DFT results

## CdPt5Sb in P4/mmm
optB86b-vdW results
E_form: -0.23 eV atom⁻¹

## cubic TlIrNbLi in F-43m, cubic
PET-MAD-S 1.6+D3(BJ) (machine-learned potential) results
E_form: -0.17 eV atom⁻¹

## rhombohedral Ga6Si5 in R-3c, rhombohedral
r2SCAN+D3(BJ)-ATM results
E_form: 0.15 eV atom⁻¹

## KLi3TiS4 in P-43m
PBEsol results
E_form: -1.36 eV atom⁻¹

## CdGa4As4Se in R3m
PBEsol results
E_form: -0.35 eV atom⁻¹

## monoclinic ordered HfZrCo2Zn0.5Cd0.5 in C2, monoclinic
rev-vdW-DF2 results
remark: doubtful: it includes the strain energy of another functional's geometry
E_form: -0.32 eV atom⁻¹

## monoclinic CdPbSnO2Cl2 in Cm, monoclinic
LDA results
E_form: -1.40 eV atom⁻¹

## trigonal ordered LiNbSe1.5S0.5 in P3m1, trigonal
LDA results
E_form: -1.26 eV atom⁻¹

## orthorhombic CaCO3 in Imm2, orthorhombic
MACE-MPA-0 (machine-learned potential) results
E_form: -2.40 eV atom⁻¹
experimental value: CaCO3 (trigonal, R-3c): formation enthalpy -1207 kJ/mol, or -2.502 eV/atom

## tetragonal SnAu2MgCa in I-4m2, tetragonal
r2SCAN results
E_form: -0.61 eV atom⁻¹

## hexagonal InAgNa2Se2 in P-6m2, hexagonal
WC results
E_form: -0.45 eV atom⁻¹

## rhombohedral ScLuSe2 in R-3m, rhombohedral
PBEsol results
E_form: -1.65 eV atom⁻¹

## orthorhombic LuScTe3 in Cmc2_1, orthorhombic
optB88-vdW results
remark: doubtful: it includes the strain energy of another functional's geometry
E_form: -1.31 eV atom⁻¹

## orthorhombic AlGaInSc in Pmmm, orthorhombic
MS-PBEl results
remark: doubtful: it includes the strain energy of another functional's geometry
E_form: -0.41 eV atom⁻¹

## tetragonal PtRh2ScB in P4/mmm, tetragonal
RPA@r2SCAN results
E_form: -0.79 eV atom⁻¹

## trigonal Bi2Ag5Cs in P3m1, trigonal
r2SCAN results
E_form: 0.01 eV atom⁻¹

## tetragonal Mn2YGeSi in I4mm, tetragonal
PBEsol results
E_form: -0.60 eV atom⁻¹

## Na2HgSiS3Te in Cm
r2SCAN results
E_form: -0.81 eV atom⁻¹

## tetragonal ScLaAs in P4/nmm, tetragonal
PBEsol results
E_form: -1.04 eV atom⁻¹

## orthorhombic LiPd2Ca2 in Immm, orthorhombic
HSE06 results
E_form: -0.68 eV atom⁻¹

## cubic SnZrRa2O6 in Fm-3m, cubic
r2SCAN results
E_form: -2.97 eV atom⁻¹

## monoclinic La4Te2Se2HF3 in Cm, monoclinic
LDA results
remark: doubtful: it includes the strain energy of another functional's geometry
E_form: -2.61 eV atom⁻¹

## orthorhombic Ti3As4 in Pnma, orthorhombic
LDA results
remark: doubtful: it includes the strain energy of another functional's geometry
E_form: -0.71 eV atom⁻¹

## trigonal Ta2Nb2CN3 in P3m1, trigonal
optB88-vdW results
remark: doubtful: it includes the strain energy of another functional's geometry
E_form: -1.10 eV atom⁻¹